## β-Si3N4(0001) with surface densities of 6.0 nm⁻² for NH2 and 6.0 nm⁻² for NH, band of the C-H stretch of CH3 bonded to N (the highest in wavenumber of 3 such; one mode per cell) at the reacting site after the step N-H* + HfCp(NMe2)3 → N-Hf(C5H5)(NMe2)2* + HNMe2, cell area 1.5 nm²
rev-vdW-DF2 results
remark: such values missed their lab check in r2SCAN+rVV10; the product may have lower forms
harmonic wavenumber: 3078 cm-1

## surface reaction SiH3SiHSiH3(ad) → SiH3SiH(ad) + SiH3(ad) on Si-terminated MoSi2(10-11) (hexagonal phase)
harmonic transition-state theory on rev-vdW-DF2 results
remark: this method missed its lab check on barriers; a lower path, on which other bonds change too, may exist; the barrier may be far too high, as the path may not begin at the reactant's lowest pose
log10 of the forward rate constant in s⁻¹ (200 °C): 7.0
log10 of the forward rate constant in s⁻¹ (300 °C): 7.9
log10 of the forward rate constant in s⁻¹ (400 °C): 8.5

## Pt2Al3 as a non-crystalline solid, melt-quenched, static structure
r2SCAN + Kubo-Greenwood on PBEsol geometries results
remark: this method missed its lab check on glasses; a learned potential made the glass
residual resistivity: 158 μΩ cm

## gas-phase dissociation HfCp2Cl⁺ → HfCp2 + Cl⁺
ωB97M-V//ωB97X-D3(BJ) results
remark: not checked against measurements; a ground state's spin is unsure
dissociation energy at 0 K: 12.62 eV

## aqueous reaction H2SO4 + Zn(OH)(OZn(OH)(H2O)2)(H2O)2 → Zn(OH)(OS(O)2(OH))(H2O)2 + Zn(OH)2(H2O)2, undissociated species, c = 1 mol/L, pure H2O as implicit solvent only
PBE0-D3(BJ)/SMD//B3LYP-D4 results
remark: checked against only a few measurements
Gibbs energy of reaction at 25 °C: -75.5 kJ/mol

## 5-layer stack of WS2 in AbA CaC AbA CaC AcA stacking, stacking order: bottom → top, anions: uppercase
r2SCAN+rVV10 results
remark: not checked against measurements
valence band maximum relative to the vacuum above (at Γ): -5.295 eV
share of the valence band maximum on layer 1 from the bottom: 6 %
share of the valence band maximum on layer 2 from the bottom: 27 %
share of the valence band maximum on layer 3 from the bottom: 41 %
share of the valence band maximum on layer 4 from the bottom: 22 %
share of the valence band maximum on layer 5 from the bottom: 4 %

## amorphous In-Ga-Zn oxide (In:Ga:Zn = 1:1:4), O atom (bonded to 1 Ga and 3 Zn; 3.79 Å from the defect) at interstitial H (charge -1; as a hydroxyl; nearest metals Ga at 2.5 Å, Zn at 2.6 Å, Zn at 2.6 Å, In at 2.6 Å and Zn at 2.7 Å)
HSE06 on r2SCAN geometries results
remark: such values missed their lab check; a learned potential made the glass; it may ionize in a larger cell; metals trap two of the electrons, and in HSE06 such forms are almost never as stable as charge +1; the sign means little, as η is near 1
quadrupole coupling C_Q of ¹⁷O: -2.52 MHz

## a free-standing (010) film of 6 cation layers cut from polar orthorhombic (Pca21) Hf0.5Zr0.5O2, polar axis c, Hf and Zr in alternate planes, with 4 H2O taken up on each face per 27 Å² cell
r2SCAN+rVV10 results
remark: not checked against measurements
effective coordination number in cation layer 1 (counted from the surface, mean of both faces): 6.8
effective coordination number in cation layer 2 (counted from the surface, mean of both faces): 6.8
effective coordination number in cation layer 3 (counted from the surface, mean of both faces): 6.8

## P42/nmc-phase Hf0.5Zr0.5O2 whose cation sites are 6.25% Cd and whose O sites are 3.12% vacant, the vacancies compensating the dopant, no applied stress, one SQS realization with cell contents Hf15Zr15Cd2O62
r2SCAN+rVV10 results
remark: the tetragonal cell is distorted, and is tetragonal only on average
effective coordination number of O: 3.5
mean bond length of O: 2.148 Å

## CH3CH2I* → CH3CHI* + H* on Mo(110)
r2SCAN+rVV10//rev-vdW-DF2 results
remark: the same calculation in rev-vdW-DF2 missed its lab check; the path may rise further; only an estimate, as no saddle converged; a reactant or product has no intact minimum; further bonds break past the saddle
activation barrier from the adsorbed reactant: 0.29 eV
energy of the transition state relative to the gas-phase reactant: -1.26 eV

## In3Te4 in R-3m, no. 166, at the r2SCAN equilibrium geometry
GGA-PBEsol results
remark: without dispersion, so weakly bound layers or chains may lie too far apart
product ρλ of resistivity and mean free path (constant mean free path, along a): 29.7 ×10⁻¹⁶ Ω m²
product ρλ of resistivity and mean free path (constant mean free path, along c): 137 ×10⁻¹⁶ Ω m²
product ρλ of resistivity and mean free path (constant mean free path, from the conductivity's mean over directions): 40.2 ×10⁻¹⁶ Ω m²

## clean Si(001)-2x1, rebonded SB-stepped, reaction Si2H6(g) → Si2H5* + H* (dissociative adsorption) at two neighbouring rebonded atoms at a step's foot (bare Si and bare Si), 4.73 nm² surface cell
r2SCAN+rVV10 results
remark: not checked against measurements; a structure isn't fully relaxed; the steps were kept buckled, though a level form with spins is lower in some methods
reaction energy (from the separated reactants to the product): -2.56 eV

## gas-phase dissociative electron attachment e⁻ + GaMe(NMe2)2 → Ga(NMe2)2 + CH3⁻
r2SCAN-D4//ωB97X-D3(BJ) results
remark: not checked against measurements
thermochemical threshold energy at 0 K: 3.11 eV

## amorphous In-Ga-Zn-O (In:Ga:Zn = 1:3:6), O atom (neighbours Ga at 1.85 Å (which has 4 O), Ga at 1.86 Å (3 O), Zn at 2.07 Å (5 O); 3.06 Å from the defect) at an O vacancy (charge +1; the missing O was bonded to 2 Ga and 1 Zn; nearest metals Ga at 1.1 Å, Ga at 2.1 Å, Zn at 2.4 Å, Zn at 3.1 Å and Zn at 3.6 Å)
HSE06 on r2SCAN geometries results
remark: not checked against measurements; a learned potential made the glass; this form is never the stable one in HSE06
isotropic ¹⁷O hyperfine coupling: -34.4 MHz
principal ¹⁷O hyperfine value (smallest in size): -18.4 MHz
principal ¹⁷O hyperfine value (middle in size): -18.8 MHz
principal ¹⁷O hyperfine value (largest in size): -66.0 MHz

## aqueous conversion of [Co(CH3S)(H2O)5]⁺ (octahedral, quartet, ligand bound by 1 thiol S) to [Co(CH3S)(H2O)3]⁺ (tetrahedral, quartet, ligand bound by 1 thiol S), balanced by liquid water; ligand, in any protonation state: methanethiolate
PBE0-D3(BJ)/SMD//B3LYP-D4 with no outer waters results
remark: not checked against measurements
standard Gibbs energy change at 25 °C: 0.8 kJ/mol

## gaseous AlMe(nBu)⁻, singlet, anion of: butyl(methyl)aluminium
ωB97X-D3(BJ) results
shortest Al-C distance (center to ligand): 2.046 Å
longest Al-C distance (center to ligand): 2.052 Å
C-Al-C angle: 96 degrees

## substrate-free HfO2 film 8 cation layers thick, cut parallel to the (011) plane of the monoclinic P21/c crystal, -3% in-plane biaxial strain, unpassivated
PBEsol on r2SCAN+rVV10 geometries results
remark: not checked against measurements
surface energy (mean of both faces, relative to the equally strained crystal): 1.62 J/m2
energy relative to the bulk monoclinic (P21/c) phase without strain: 513.2 meV per cation
energy of the equally strained crystal that it was cut from relative to the bulk monoclinic (P21/c) phase without strain: 70.5 meV per cation
magnitude of the difference between its faces' vacuum levels: 0.00 eV

## Ga dangling-bond centre with two As and one O neighbours near the interface of Al2O3 and cation-terminated In0.5Ga0.5As(001), 0.5 Å into the In0.5Ga0.5As from interface 1, the upper cation-terminated (001) face of In0.5Ga0.5As against Al2O3, total charge 0, reaction: Ga-H → bare Ga + H in a nearby bond
HISS results
remark: one path at one site in one model; the bonds that change differ from those named; the products have a lower arrangement; not checked against measurements
reverse barrier: 0.51 eV
reaction energy (final less initial state): 1.45 eV

## gaseous B(SiMe3)Cl2, name: dichloro(trimethylsilyl)borane
PBE0-D3(BJ)//ωB97X-D3(BJ) results
remark: not checked against measurements
vertical ionization energy: 9.44 eV
adiabatic ionization energy: 8.60 eV
vertical electron affinity: 0.29 eV
adiabatic electron affinity: 0.68 eV
anion vertical detachment energy: 1.22 eV

## rutile-based superlattice of TiO2 and GeO2 layered parallel to the (001) plane, orthorhombic Amm2, 3:3 cation planes per period, zero-stress geometry, ideal rutile frame with a ≤ b
PBEsol on r2SCAN+rVV10 geometries results
remark: not checked against measurements
mean Born effective charge of Ti along a: 5.92 e
mean Born effective charge of Ti along b: 5.92 e
mean Born effective charge of Ti along c: 5.98 e
mean Born effective charge of Ge along a: 4.28 e
mean Born effective charge of Ge along b: 4.28 e
mean Born effective charge of Ge along c: 5.50 e

## thermal ALD of Rh on Rh(111) from [RhCl(PF3)2]2, then O2, then CH3OH, doses: 10 Pa for 2 s then 100 Pa for 10 s then 100 Pa for 10 s, with 5 s purges
a mean-field microkinetic model on rev-vdW-DF2 (worse than guessing on published processes) results
remark: this model missed its lab check; no growth of Rh; that may be false, as this functional puts deposition too far uphill
net Rh growth per cycle (100 °C): 0.00 atoms/nm²

## the aqueous cleavage of the Si-N bond of Si(NH2)2(OH)-N(SiH3)2 (a cluster model of silicon nitride) by acid hydrolysis with H3O⁺, 3 further explicit waters, etchant at 1 mol/L, associative path
PBE0-D3(BJ)/SMD//B3LYP-D4 results
remark: this method missed its lab check
Gibbs energy of the third intermediate relative to the separated reactants (adduct, 25 °C): -30.1 kJ/mol
Gibbs energy of the fourth transition state relative to the separated reactants (3 H transfers, 25 °C): 5.4 kJ/mol
Gibbs energy of the fourth intermediate relative to the separated reactants (adduct, 25 °C): -38.6 kJ/mol
Gibbs energy of the fifth transition state relative to the separated reactants (Si-N breaks, 25 °C): -26.7 kJ/mol
Gibbs energy of the product complex relative to the separated reactants (25 °C): -93.8 kJ/mol

## the aqueous cleavage of the Si-F bond of SiH3-F by OH⁻, 3 further explicit waters, etchant at 1 mol/L, associative path
PBE0-D3(BJ)/SMD//B3LYP-D4 results
remark: this method missed its lab check; rough, as its top isn't a saddle
Gibbs energy barrier at 25 °C (largest rise from the reactants or any minimum reached first): 31.4 kJ/mol
log10 of the Eyring rate per bond in s⁻¹ (25 °C, 1 mol/L of etchant): 7.3

## amorphous InGaZnO4, O atom (neighbours Zn at 1.97 Å (which has 4 O), Ga at 1.99 Å (5 O), In at 2.13 Å (5 O), Zn at 2.16 Å (5 O)), defect-free, quenched sample 2
r²SCAN results
remark: not checked against measurements; a learned potential made the glass
initial-state O 1s binding-energy shift (relative to its element's mean in the defect-free film): -0.09 eV

## CH3 adlayer/C49-TiSi2(021) (Si-terminated, a < c < b), surface cell area 1.36 nm²
optB88-vdW//rev-vdW-DF2 results
remark: not checked against measurements; the surface itself rearranges; at best metastable in rev-vdW-DF2; may be far too high, as forms that rebuild the surface were set aside
mean adsorption energy per adsorbate (negative if bound) (9.6 per nm²): -2.14 eV
mean adsorption energy per adsorbate (negative if bound) (11.1 per nm²): -1.94 eV
mean adsorption energy per adsorbate (negative if bound) (11.8 per nm²): -1.71 eV

## oxygen interstitial in the subsurface region of TaSi2(10-12) (Si-terminated), O coverage of 1.0 atoms/nm², most favorable site 2.15 to 4.3 Å beneath the surface
rev-vdW-DF2 results
vibrational frequency of O in the fixed host (lowest of three modes): 268 cm⁻¹
vibrational frequency of O in the fixed host (middle of three modes): 498 cm⁻¹
vibrational frequency of O in the fixed host (highest of three modes): 683 cm⁻¹

## wurtzite GaN with Sc on 25% of the cation sites, (0001) film at +3% biaxial strain, one quasi-random Ga36Sc12N48 cell
GGA-PBEsol results
remark: not checked against measurements
static permittivity perpendicular to c (at fixed strain): 11.88
static permittivity along c (at fixed strain): 15.34

## zinc-blende aluminium arsenide in F-43m, no. 216, P(Al) center, optimal growth conditions for doping, P at -0.24 eV and Al at -1.25 eV on a chemical-potential scale where the pure elements are 0
r2SCAN with HSE06 band edges results
remark: not checked against measurements
formation energy with Fermi level at valence band top (charge +2): 0.16 eV
formation energy with Fermi level at valence band top (charge +1): 0.92 eV
formation energy with Fermi level at valence band top (charge 0): 2.15 eV
formation energy with Fermi level at valence band top (charge -1): 4.11 eV
formation energy with Fermi level at valence band top (charge -2): 6.58 eV
formation energy with Fermi level in mid gap: 1.97 eV

## gaseous PtBr(CO)2, name: bromodicarbonylplatinum
CCSD(T)//ωB97X-D3(BJ) results
remark: not checked against measurements
vertical ionization energy: 8.50 eV
adiabatic ionization energy: 8.30 eV
vertical electron affinity: 2.43 eV
adiabatic electron affinity: 3.22 eV
anion vertical detachment energy: 3.94 eV

## B-Nb2O5 in C2/c, Hf on Nb's site
DD-RSH-CAM results
remark: this method missed its lab check on levels
emission width at 300 K (electron capture at charge 0): 0.80 eV

## one F atom on free-standing graphene with a six-atom hole (one ring) whose 6 rim atoms each carry one H, where the atom lands
r2SCAN+rVV10 results
distance from the sheet's mid-plane: 0.21 Å
Bader charge of F: -0.83 e
magnetic moment in the PAW sphere of F: 0.00 μB
shortest distance from the guest F to the sheet's H: 1.80 Å
largest displacement of an atom of the sheet: 0.06 Å
net spin moment: 0.00 μB

## 4H-carborundum, Ni(Si) center, 4H polytype, charge -1, spin 3/2, on the hexagonal site of Si, about C3v symmetry, nucleus: Si with 4 C at 1.88 to 1.89 Å, 6.17 Å from the atom with the most spin, mean of 3 alike
PBEsol on HSE06 geometries results
remark: the isotropic part lacks core polarization
isotropic ²⁹Si hyperfine coupling a: -1.79 MHz
axial ²⁹Si hyperfine coupling b (A∥ = a + 2b): -0.16 MHz